the monoclinic Co$_{2}$GeSi (100) surface (space group P2$_{1}$) (d$_{slab}$ = 4.5 Å) was studied in PW91, where its workfunction equals 4.40 eV.